Calculated properties

PdAuSn6 in C2/m by r2SCAN meta-GGA -> occupation n_5p per Sn atom 2.5, mean energy of the filled tin 5p states measured from the Fermi level -2.73 eV
InVO2 in C2/m, monoclinic by r2SCAN+U -> occupation n_5s per In atom 0.9, mean energy of the filled indium 5s states measured from the Fermi level -6.22 eV, occupation n_5p per In atom 1.5, mean energy of the filled indium 5p states measured from the Fermi level -4.00 eV, occupation n_3d per V atom 3.1, mean energy of the filled vanadium 3d states measured from the Fermi level -2.57 eV
SrMgN in Cmcm, orthorhombic by r2SCAN+rVV10 -> occupation n_2p per N atom 5.0, mean energy of the filled nitrogen 2p states measured from the Fermi level -2.94 eV
C8H5NO3 in P2_1/c, monoclinic by r2SCAN+rVV10 -> occupation n_2p per C atom 2.6, carbon 2p band centre (filled states only, valence band top at zero) -5.48 eV, occupation n_1s per H atom 0.7, hydrogen 1s band centre (filled states only, valence band top at zero) -6.89 eV, occupation n_2p per O atom 4.2, oxygen 2p band centre (filled states only, valence band top at zero) -5.34 eV
Sr2Ni2Cu in R-3m, rhombohedral by r2SCAN+rVV10 -> occupation n_3d per Ni atom 9.0, mean energy of the filled nickel 3d states measured from the Fermi level -1.64 eV, occupation n_3d per Cu atom 9.8, mean energy of the filled copper 3d states measured from the Fermi level -3.14 eV
Y2Cu5Zn5 in Pmmm, orthorhombic by r2SCAN meta-GGA -> occupation n_4d per Y atom 2.6, mean energy of the filled yttrium 4d states measured from the Fermi level -2.30 eV, occupation n_3d per Cu atom 9.8, mean energy of the filled copper 3d states measured from the Fermi level -3.15 eV, occupation n_3d per Zn atom 10, mean energy of the filled zinc 3d states measured from the Fermi level -7.59 eV
MnCuZn2 in P4/mmm by r2SCAN meta-GGA -> occupation n_3d per Mn atom 5.7, mean energy of the filled manganese 3d states measured from the Fermi level -3.12 eV, occupation n_3d per Cu atom 9.8, mean energy of the filled copper 3d states measured from the Fermi level -3.35 eV, occupation n_3d per Zn atom 10, mean energy of the filled zinc 3d states measured from the Fermi level -7.64 eV
C7H16N2O9 in P21212 by r2SCAN+rVV10 -> occupation n_2p per N atom 4.0, nitrogen 2p band centre (filled states only, valence band top at zero) -6.86 eV
Ca2Au3Zn4In in P-4m2 by r2SCAN meta-GGA -> occupation n_5d per Au atom 9.8, mean energy of the filled gold 5d states measured from the Fermi level -4.98 eV, occupation n_3d per Zn atom 10, mean energy of the filled zinc 3d states measured from the Fermi level -7.58 eV, occupation n_5s per In atom 1.6, mean energy of the filled indium 5s states measured from the Fermi level -5.73 eV
Nb4CoRh5 in P-1, triclinic by r2SCAN meta-GGA -> occupation n_4d per Nb atom 4.1, mean energy of the filled niobium 4d states measured from the Fermi level -2.79 eV, occupation n_3d per Co atom 7.7, mean energy of the filled cobalt 3d states measured from the Fermi level -2.17 eV, occupation n_4d per Rh atom 8.2, mean energy of the filled rhodium 4d states measured from the Fermi level -3.11 eV
C26H36MnN2O14 in P-1, triclinic by r2SCAN+rVV10 -> occupation n_2p per N atom 3.3, nitrogen 2p band centre (filled states only, valence band top at zero) -4.81 eV, occupation n_1s per H atom 0.5, hydrogen 1s band centre (filled states only, valence band top at zero) -7.55 eV, occupation n_3d per Mn atom 5.2, manganese 3d band centre (filled states only, valence band top at zero) -1.62 eV
InGaTeO6 in P-31c, trigonal by r2SCAN meta-GGA -> occupation n_4p per Ga atom 0.7, gallium 4p band centre (filled states only, valence band top at zero) -3.51 eV, occupation n_5s per Te atom 0.7, tellurium 5s band centre (filled states only, valence band top at zero) -9.12 eV, occupation n_5p per Te atom 1.2, tellurium 5p band centre (filled states only, valence band top at zero) -5.02 eV
Ti2VNi12Al in P-6m2, hexagonal by r2SCAN meta-GGA -> occupation n_3p per Al atom 2.6, mean energy of the filled aluminum 3p states measured from the Fermi level -4.43 eV
ScZrAu2Ga2 in P-6m2 by r2SCAN meta-GGA -> occupation n_3d per Sc atom 1.8, mean energy of the filled scandium 3d states measured from the Fermi level -2.19 eV, occupation n_4d per Zr atom 3.1, mean energy of the filled zirconium 4d states measured from the Fermi level -2.27 eV, occupation n_5d per Au atom 9.5, mean energy of the filled gold 5d states measured from the Fermi level -5.35 eV
RbCd4As2P in R-3m, rhombohedral by r2SCAN+rVV10 -> occupation n_4p per Rb atom 6.0, mean energy of the filled rubidium 4p states measured from the Fermi level -11.79 eV, occupation n_4d per Cd atom 10, mean energy of the filled cadmium 4d states measured from the Fermi level -9.01 eV, occupation n_4s per As atom 1.8, mean energy of the filled arsenic 4s states measured from the Fermi level -10.55 eV
NbFe4Al3 in P4/mmm, tetragonal by r2SCAN meta-GGA -> occupation n_4d per Nb atom 4.4, mean energy of the filled niobium 4d states measured from the Fermi level -2.66 eV, occupation n_3d per Fe atom 6.9, mean energy of the filled iron 3d states measured from the Fermi level -2.11 eV, occupation n_3p per Al atom 2.4, mean energy of the filled aluminum 3p states measured from the Fermi level -3.65 eV
C12H8Cl2N4Ni in P2_1/c, monoclinic by r2SCAN+rVV10 -> occupation n_1s per H atom 0.7, hydrogen 1s band centre (filled states only, valence band top at zero) -6.45 eV, occupation n_3p per Cl atom 5.6, chlorine 3p band centre (filled states only, valence band top at zero) -2.19 eV
Ca2RuSn2 in C2/m, monoclinic by r2SCAN meta-GGA -> occupation n_4d per Ru atom 7.7, mean energy of the filled ruthenium 4d states measured from the Fermi level -1.70 eV, occupation n_5s per Sn atom 1.6, mean energy of the filled tin 5s states measured from the Fermi level -7.41 eV, occupation n_5p per Sn atom 3.3, mean energy of the filled tin 5p states measured from the Fermi level -2.26 eV
Tl3UNp3S8 in R-3m by r2SCAN+rVV10 -> occupation n_6s per Tl atom 1.9, mean energy of the filled thallium 6s states measured from the Fermi level -5.37 eV, occupation n_6p per Tl atom 0.9, occupation n_6d per U atom 2.3, occupation n_5f per U atom 2.9, mean energy of the filled uranium 5f states measured from the Fermi level -1.12 eV
KNaHgBr4 in P2_1/m, monoclinic by r2SCAN+rVV10 -> occupation n_3p per K atom 6.0, potassium 3p band centre (filled states only, valence band top at zero) -12.26 eV, occupation n_5d per Hg atom 10, mercury 5d band centre (filled states only, valence band top at zero) -5.62 eV, occupation n_4p per Br atom 5.6, bromine 4p band centre (filled states only, valence band top at zero) -1.26 eV
Cs2TlYCl6 in P21/c by r2SCAN+rVV10 -> occupation n_3p per Cl atom 5.6, chlorine 3p band centre (filled states only, valence band top at zero) -1.68 eV
Y2PdS in Cmcm, orthorhombic by r2SCAN meta-GGA -> occupation n_4d per Y atom 2.0, mean energy of the filled yttrium 4d states measured from the Fermi level -2.83 eV, occupation n_4d per Pd atom 9.3, mean energy of the filled palladium 4d states measured from the Fermi level -3.36 eV, occupation n_3p per S atom 4.7, mean energy of the filled sulfur 3p states measured from the Fermi level -5.23 eV
K3Ba3IrO8 in R-3m, rhombohedral by r2SCAN meta-GGA -> occupation n_3p per K atom 6.0, mean energy of the filled potassium 3p states measured from the Fermi level -12.75 eV, occupation n_5p per Ba atom 5.9, mean energy of the filled barium 5p states measured from the Fermi level -11.24 eV, occupation n_5d per Ir atom 5.9, mean energy of the filled iridium 5d states measured from the Fermi level -5.41 eV
Y3Pd4Ge4 in Immm, orthorhombic by r2SCAN meta-GGA -> occupation n_4p per Ge atom 3.0, mean energy of the filled germanium 4p states measured from the Fermi level -3.11 eV
CaIrP in I4_1md, tetragonal by r2SCAN meta-GGA -> occupation n_5d per Ir atom 8.3, mean energy of the filled iridium 5d states measured from the Fermi level -3.06 eV, occupation n_3p per P atom 3.9, mean energy of the filled phosphorus 3p states measured from the Fermi level -4.49 eV
LaIr2Al9 in I4_1/amd, tetragonal by r2SCAN meta-GGA -> occupation n_5d per La atom 2.4, mean energy of the filled lanthanum 5d states measured from the Fermi level -2.66 eV, occupation n_4f per La atom 0.2, mean energy of the filled lanthanum 4f states measured from the Fermi level -1.52 eV, occupation n_5d per Ir atom 8.2, mean energy of the filled iridium 5d states measured from the Fermi level -3.75 eV
WMo2Te6 in P3m1, trigonal by r2SCAN+rVV10 -> occupation n_5p per Te atom 4.1, tellurium 5p band centre (filled states only, valence band top at zero) -3.12 eV
SrAu2Bi2 in I4/mmm, tetragonal by r2SCAN+rVV10 -> occupation n_5d per Au atom 9.7, mean energy of the filled gold 5d states measured from the Fermi level -4.51 eV, occupation n_6s per Bi atom 1.9, mean energy of the filled bismuth 6s states measured from the Fermi level -11.01 eV, occupation n_6p per Bi atom 3.5, mean energy of the filled bismuth 6p states measured from the Fermi level -3.21 eV
C19H12CoN4O4 in Cc, monoclinic by r2SCAN+rVV10 -> occupation n_2p per N atom 3.3, nitrogen 2p band centre (filled states only, valence band top at zero) -5.58 eV, occupation n_1s per H atom 0.6, hydrogen 1s band centre (filled states only, valence band top at zero) -6.88 eV
ZnMnSn2O6 in R3, rhombohedral by r2SCAN+U -> occupation n_5p per Sn atom 0.9, tin 5p band centre (filled states only, valence band top at zero) -4.87 eV, occupation n_2p per O atom 5.1, oxygen 2p band centre (filled states only, valence band top at zero) -3.50 eV
Hf2ZrNi4As4 in Pm, monoclinic by r2SCAN meta-GGA -> occupation n_5d per Hf atom 3.2, mean energy of the filled hafnium 5d states measured from the Fermi level -3.34 eV, occupation n_4d per Zr atom 3.2, mean energy of the filled zirconium 4d states measured from the Fermi level -3.13 eV, occupation n_3d per Ni atom 8.9, mean energy of the filled nickel 3d states measured from the Fermi level -2.31 eV
KBiTiO4 in P2_1/c, monoclinic by r2SCAN meta-GGA -> occupation n_3p per K atom 5.9, potassium 3p band centre (filled states only, valence band top at zero) -12.06 eV, occupation n_6s per Bi atom 1.8, bismuth 6s band centre (filled states only, valence band top at zero) -8.04 eV, occupation n_6p per Bi atom 1.3, bismuth 6p band centre (filled states only, valence band top at zero) -3.43 eV